Within LDA, Sr$_{2}$Ag$_{3}$In in Cm, No. 8 (remark: doubtful: it includes the strain energy of another functional's geometry) is found to have a formation enthalpy of -0.31 eV/atom.
Within optB86b-vdW, LaTaGe in P4/nmm, No. 129 is found to have a formation enthalpy of -0.53 eV/atom.
Sc$_{8}$Zr$_{2}$MgZn in I4/mmm, No. 139 was studied in MACE-MPA-0 (machine-learned potential) (remark: without LO-TO splitting), where its highest-frequency Γ mode without LO–TO splitting equals 260 cm^-1.
Within PBEsol, Rb$_{2}$HgZnF$_{6}$ in Fm$\bar{3}$m, No. 225 is found to have a mean electronic dielectric constant ε$_{∞}$ of 2.814, a long-wavelength refractive index n$_{∞}$ averaged over polarisation directions of 1.678 and a birefringence (n$_{e}$ − n$_{o}$) of 0.000.
Within SCAN, BaSrAg$_{2}$S$_{2}$Se in Cm, No. 8 is found to have a calculated E$_{g}$ of 1.29 eV.
Hf$_{3}$ZrMo$_{6}$Cr$_{2}$ in R3m, No. 160 was studied in LDA, where its DOS near E$_{F}$ (about ±0.4 eV) equals 0.681 states/eV per atom.
PdPt in R$\bar{3}$m, No. 166 was studied in HSE06, where its lowest optical phonon frequency at Γ (imaginary shown as negative) equals 46.03 cm^-1.
Within r2SCAN+D4, AgMg2GaS4 in I-42m is found to have a static k value of 7.2.
Within r2SCAN, LiCo$_{2}$GaSe$_{4}$ in I$\bar{4}$2m, No. 121 is found to have an electron band mass of 1.51 m0.
Within LDA, CsNaCdS$_{2}$ in I$\bar{4}$m2, No. 119 is found to have a lowest optical phonon frequency at Γ (imaginary shown as negative) of 52.88 cm^-1.
Mg$_{4}$SnSe$_{2}$Te$_{3}$ in R3m, No. 160 (+2% biaxial strain in (0001), no Poisson relaxation) was studied in r2SCAN, where its lowest optical phonon frequency at Γ (imaginary shown as negative) equals 41.49 cm^-1.
Mg3Zn3GeO8 in C2/m was studied in r2SCAN (remark: without LO-TO splitting), where its highest-frequency Γ mode without LO–TO splitting equals 619 cm^-1.
theta-MnN in I4/mmm (+3% uniaxial strain along [110]) was studied in r2SCAN+rVV10 (remark: doubtful), where its strain energy per atom equals 5.517 meV per atom.
GaAl$_{5}$PAs$_{5}$ in P3m1, No. 156 ((0001)-plane biaxial strain: -1.2%) was studied in r2SCAN, where its lowest optical phonon frequency at Γ (imaginary shown as negative) equals 44.65 cm^-1, its mean electronic dielectric constant ε$_{∞}$ equals 8.436 and its long-wavelength refractive index n$_{∞}$ averaged over polarisation directions equals 2.905.
Within PET-OMat-S (machine-learned potential), V$_{2}$Zn$_{5}$In in C222, No. 21 is found to have a mean atomic volume of 15.9 Å3/atom.
Within PBEsol, TiAuZn$_{4}$ in P6/mmm, No. 191 is found to have a ρ(300 K) of 20.9 μΩ·cm.